## diffusion of Cu along the (11$\bar{2}$3)[1$\bar{1}$00] symmetric tilt GB in hcp Ru
PBEsol results
remark: the same calculation in r2SCAN missed its lab check
excess energy of Cu on a substitutional site over the most favorable Cu configuration there: 0.00 eV
energy of the Cu–vacancy pair on the Ru lattice sites above the Cu ground-state configuration there: 1.71 eV
ΔE$_{int}$ for Cu (interstitial or interstitialcy, relative to the most stable Cu state there): 1.36 eV

## polar orthorhombic ZrO$_2$ (space group Pca2_1) with 12.5% of the cations replaced by Nb and 6.25% of the anions replaced by N, stress-free, one quasi-random Zr28Nb4O60N4 cell, lowest unconstrained path found for polarization reversal in 32 formula units
HSE06 on r2SCAN+rVV10 geometries results
calculated band gap E$_g$ (at the transition state): 4.10 eV

## gas-phase dissociation Ge(OEt)3 → Ge(OEt)2 + OEt
B2GP-PLYP-D3(BJ)//ωB97X-D3(BJ) results
remark: not checked against measurements; a structure keeps a stray imaginary mode
BDE at 0 K: 1.53 eV

## InGaZnO4 (space group P2/m), Cr on Ga's site, Ga and Zn ordered in rows, charge +1, spin 1, about Cs symmetry, nucleus: Zn with 4 O at 1.96 to 2.01 Å, 3.23 Å from the atom with the most spin, mean of 2 alike
HSE06 results
⁶⁷Zn quadrupolar coupling constant C$_Q$: -7.22 MHz
EFG asymmetry parameter η: 0.50
integrated spin magnetization in the atom's Voronoi volume: 0.003 electrons
s-projected spin magnetization within the atom's PAW sphere: 0.001 electrons
local p-channel spin population (PAW-sphere projection): 0.001 electrons

## 3R-indium monoselenide, F-for-Se substitution (F$_{\mathrm{Se}}$), on the 3a site with 3 In neighbours at a mean 2.65 Å
r2SCAN+rVV10 results
d$_{NN}$(F–In) at q = -1: 2.11 Å
magnitude of the F displacement from its lattice site for defect charge -1: 0.91 Å

## Rh (space group Fm-3m), interstitial H
RPBE + defect scattering theory results
residual resistivity increase per at.% of defects, dilute limit: 0.159 μΩ cm per at.%

## wurtzite GaN (space group P63mc), interstitial S, in the lowest form on its migration path
HSE06 results
remark: a rival form or path lies close; not checked against measurements
lowest eigenvalue of the elastic dipole tensor in charge state 0 (positive for lattice expansion): 19.1 eV
intermediate eigenvalue of the elastic dipole tensor in charge state 0 (positive for lattice expansion): 23.9 eV
maximum eigenvalue of the elastic dipole tensor P$_{ij}$ for q = 0 (positive = expansive): 32.4 eV

## gas-phase dissociative ionization e⁻ + P(OEt) → P⁺ + OEt + 2 e⁻
B2GP-PLYP-D3(BJ)//ωB97X-D3(BJ) results
remark: not checked against measurements; a structure keeps a stray imaginary mode
thermochemical onset at 0 K: 13.63 eV

## clean (111) facet of Cu, reaction phenol → OPh* + H* (by O-H scission), 0.88 nm² cell, gas at 10 Pa
transition-state theory on r2SCAN+rVV10 results
remark: this method missed its lab check on sticking probabilities; assumes that the H is carried off
log10 of the net rate per site in s⁻¹ at 150 °C, for this reaction in the absence of competing ones: 4.0
log10 of the net rate per site in s⁻¹ at 250 °C, for this reaction in the absence of competing ones: 3.3
log10 of the net rate per site in s⁻¹ at 350 °C, for this reaction in the absence of competing ones: 2.8
log10 of the net rate per site in s⁻¹ at 450 °C, for this reaction in the absence of competing ones: 2.4

## CsCl-type HfRh, r2SCAN structure
r2SCAN+SOC + Boltzmann transport with a constant mean free path results
remark: the same calculation in r2SCAN missed its lab check; the lattice has imaginary phonons at 295 K in one or more functionals
low-field ordinary Hall constant at 295 K (positive if hole-like): -0.751 ×10⁻¹⁰ m³/C

## NiAl (space group Pm-3m), step along [010] on the Al-ended (100) surface, unreconstructed, one layer high, from the vicinal (201) surface with terraces 5.7 Å wide, lowest-energy edge termination in PBEsol at midway chemical potentials, whose least coordinated atom is Al with 8 neighbours, with 0.5 fewer Al atoms per period than the crystal and its terraces would have, for the Al atom with 11 neighbours within 2.98 Å
PBEsol results
displacement Δz from the ideal bulk site along the outward normal of the vicinal surface: 0.11 Å
average change from bulk in the lengths of bonds to neighboring atoms: 0.7 %

## TiN(100)-supported Ag_4 cluster (bare support), lowest form found, unreacted with the surface
RPBE results
remark: the same calculation in r2SCAN+rVV10 missed its lab check; a larger cell may hold a lower, longer shape
per-atom dissociation energy of the supported cluster into isolated adatoms: 0.32 eV
adatom detachment energy (one atom, final state an isolated adatom): 0.35 eV
energy per atom relative to the bulk metal: 0.74 eV
average binding energy per atom of the supported cluster, free-atom reference (positive = bound): 1.27 eV
E_2 + E_2 − E$_N$ (adsorbed clusters, N the total number of atoms): 0.84 eV

## otherwise H-saturated Si(110) surface, band of the Si-H stretch of SiH bonded to three Si (2 modes per cell) at the reacting site before the step SiH3* → SiH* + H2(g) (at two bonded surface atoms (Si-SiH3 and Si-H)), 1.3 nm² cell
r2SCAN+rVV10 results
average length of the stretching bonds: 1.494 Å
Cartesian spring constant between the bonded atoms along the internuclear axis: 15.8 eV/Å²

## Ta (tantalum metal) (space group Im$\bar{3}$m, No. 229), step running along the [1$\bar{1}$0] direction on the (110) facet, unreconstructed, one layer high, from the vicinal (7 7 -2) surface with terraces 11.5 Å wide
RPBE on rescaled PBEsol geometries results
remark: such dipoles came out smaller than the few measured ones
dipole moment per step-edge period μ$_{step}$ (positive for a work function decrease): 0.635 D

## [PtCl3(OH)(H2O)2](aq), octahedral, S = 0
B3LYP-D4/C-PCM with no outer waters results
length of the O–H bond to the most positive H atom: 0.976 Å
zero-point energy correction: 180.7 kJ/mol
coordination number of Pt: 6

## clean (110) facet of Mo, reaction Mo(NtBu)2(NMe2)2 → C12H29MoN4* + H* (by C-H scission; Mo(NtBu)2(NMe2)2 = bis(tert-butylimido)bis(dimethylamido)molybdenum), 1.54 nm² cell
r2SCAN+rVV10 results
remark: not checked against measurements
ΔE$_{rxn}$ (separated reactants → adsorbed products, surface annealed): -6.25 eV

## atomic Zn adlayer on Ni(111), 0.85 nm² cell
rev-vdW-DF2 results
work function of the adsorbate-covered surface at 1.2 per nm²: 4.83 eV
mean net charge per adsorbate from Bader analysis, coverage 1.2 per nm²: 0.24 e
work function of the adsorbate-covered surface at 11.8 per nm²: 4.64 eV
mean net charge per adsorbate from Bader analysis, coverage 11.8 per nm²: 0.11 e
work function of the adsorbate-covered surface at 14.2 per nm²: 4.71 eV
mean net charge per adsorbate from Bader analysis, coverage 14.2 per nm²: 0.10 e

## cleavage of the Si–N bond of the silicon nitride cluster model Si(NH2)3-NHSi(OH)3 by H3PO4 in aqueous solution, 3 additional explicit water molecules, 1 M etchant, associative mechanism
LC-ωPBE-D3(BJ)/SMD//B3LYP-D4 results
remark: this method missed its lab check; the change with temperature is unreliable; probably overstates the barrier, as another protonated group would leave first; ωB97M-V's Si-N barriers are far below those from measured etch rates
lg(k/s⁻¹) per bond from Eyring theory at 80 °C and c(etchant) = 1 mol/L: 5.4
lg(k/s⁻¹) per bond from Eyring theory at 160 °C and c(etchant) = 1 mol/L: 6.5

## the aqueous conversion of [Cu(HSO4)(H2O)3] (distorted seesaw, singlet, ligand bound by 1 sulfuryl O, protonated at sulfuryl O) to [Cu(HSO4)(H2O)2] (T-shaped, singlet, ligand bound by 1 sulfuryl O, protonated at sulfuryl O), balanced by liquid water; ligand, in any protonation state: sulfate
LC-ωPBE-D3(BJ)/SMD//B3LYP-D4 with no outer waters results
remark: not checked against measurements
standard ΔG at 25 °C: -4.7 kJ/mol

## hydrogenated amorphous silicon carbonitride (SiCN:H) with 39% H (modelled as Si36N22C28H54), one HF molecule, at one cell's lowest site, centred 1.76 Å from the nearest atom of the undisturbed glass, closest contact H to N 1.41 Å, at rest
r2SCAN+rVV10 results
remark: the glass is a bond-switching model; for the intact gas, which may also react with the glass
guest harm. vib. freq. (highest, glass fixed): 1580 cm-1
2nd highest harmonic frequency of the guest (host atoms fixed): 1210 cm-1
3rd highest guest harmonic frequency in the frozen-host approximation: 1180 cm-1
harmonic vibrational frequency of the guest's 4th highest mode with the glass atoms frozen: 330 cm-1
harmonic vibrational frequency of the guest's 5th highest mode with the glass atoms frozen: 150 cm-1
harmonic vibrational frequency of the guest's 6th highest mode with the glass atoms frozen: 110 cm-1

## Mg-doped polar orthorhombic ZrO$_2$ (Pca2₁) with Mg on 3.12% of cation sites and charge-compensating vacancies on 1.56% of O sites, (001) film at +2% biaxial strain, one quasi-random Zr31MgO63 cell, uniform polarization reversal with oxygen crossing the cation planes, through Pbcm
r2SCAN results
remark: not checked against measurements
energy barrier for polarization reversal: 151.9 meV per formula unit
energy of the switched state relative to the initial state, with the dopant sites unchanged: 0.0 meV per formula unit
P$_{sp}$ (half the switching charge along c): 71.3 μC/cm2

## polar orthorhombic (Pca21) ZrO2 with Ca on 3.12% of the cation sites, compensating vacancies on 1.56% of the O sites and uncompensated vacancies on 3.12% of the O sites, stress-free, one quasi-random Zr31CaO61 cell
PBEsol results
remark: not checked against measurements
lattice parameter a: 5.256 Å
cell length b: 5.051 Å
c: 5.076 Å

## reaction NH3* + Cl* → NH2* + HCl* on Mo/Si-terminated tetragonal MoSi2(110)
harmonic transition-state theory on optB88-vdW//rev-vdW-DF2 results
remark: the same calculation in rev-vdW-DF2 missed its lab check on barriers
log10 of the forward rate constant in s⁻¹ at 200 °C, per site at unit coverages: -3.5
log10 of the forward rate constant in s⁻¹ at 300 °C, per site at unit coverages: -0.9
log10 of the forward rate constant in s⁻¹ at 400 °C, per site at unit coverages: 1.0
log10 of the reverse rate constant in s⁻¹ at 300 °C, per site at unit coverages: 10.1

## gas-phase dissociation Nb(NtBu)H3 → Nb(NtBu)H2 + H
ωB97M-V//ωB97X-D3(BJ) results
remark: not checked against measurements
BDE at 0 K: 3.02 eV

## polar orthorhombic Hf$_{0.5}$Zr$_{0.5}$O$_2$ (space group Pca2_1) with 12.5% of the cations replaced by Al and 6.25% of the anions replaced by F, stress-free, one quasi-random Hf14Zr14Al4O60F4 cell
HSE06 on r2SCAN+rVV10 geometries results
remark: not checked against measurements; a more distorted form of the stress-free polar phase is lower
calculated band gap E$_g$ (counting any defect levels): 5.66 eV

## monoclinic gallia, vacancy-F pair (V$_{\mathrm{Ga}}$–F$_{\mathrm{O}}$), charge -1, spin 1/2, on the Ga site with 4 O at a mean 1.84 Å and the O site with 3 Ga at a mean 1.91 Å, about Cs symmetry, nucleus: Ga with 4 O at 1.82 to 1.86 Å, 4.28 Å from the atom with the most spin
DD-PBE0 on HSE06 geometries results
⁶⁹Ga nuclear quadrupole coupling eQV_zz/h: 15.9 MHz
integrated spin magnetization in the atom's Voronoi volume: 0.000 electrons

## Al3Sc (space group Pm-3m), free-standing 0.55 nm diameter [110] nanowire, 8 atoms per repeat, as Al6Sc2
PBEsol on rescaled r2SCAN geometries results
N(E$_F$): 0.997 states/(eV atom)

## anatase TiO$_2$ supercell of 8 formula units with 2 In and 1 Mo substituting for Ti, lowest arrangement found, stress-free, space group P1, the ideal anatase cell's axes a ≤ b
PBEsol results
remark: not checked against measurements; includes local shifts around the defects
average Ti polar off-centering along a: 0.023 Å
site-averaged Ti polar displacement δ$_b$: 0.039 Å
mean Ti polar displacement along the c axis: 0.060 Å

## bare (001) surface of C54-TiSi$_2$, surface Ti atom (bonded to H and 7 Si, and to Si of the adsorbate; level with the adsorbate-free surface's top heavy atom) beside reacted Si2H6 (split into 2 × SiH3 (on Si and Ti)), coverage 0.64 per nm²
r2SCAN ΔSCF on r2SCAN+rVV10 geometries results
remark: its lab check passed, but had no case like this; the thin slab distorts; the surface is metastable, as it has a lower form; its calibration, in a metal, may not carry over; other products may be lower
titanium 2p3/2 electron binding energy below the Fermi level after calibration against a single experimental peak: 453.92 eV

## the gas-phase dissociation SnCl2(py) → SnCl(py) + Cl, py: pyridine
r2SCAN-D4//ωB97X-D3(BJ) results
remark: not checked against measurements
BDE at 0 K: 4.03 eV

## an isolated pair of neutral Al and Ge atoms, lowest electronic state found, the interaction energy over the bare nuclei's repulsion
scalar-relativistic r2SCAN results
remark: not checked against measurements
φ(r = 0.5 Å): 0.0691
φ(r = 0.6 Å): 0.0486
φ(r = 0.7 Å): 0.0328
φ(r = 0.8 Å): 0.0221
φ(r = 0.9 Å): 0.0153
φ(r = 1 Å): 0.0109

## crystalline germanium (Fd-3m) with 6.8×10²⁰ cm⁻³ of antimony impurities occupying 1.56% of the lattice sites, periodic array of neutral dopants, at the undoped r2SCAN lattice, no spin-orbit coupling, conduction band edge taken at L
r2SCAN results
remark: not checked against measurements; the sampled k-points may miss some valleys
height of the Fermi level above the conduction band bottom in the undoped crystal with the same free-electron density and a uniform neutralising background: 0.410 eV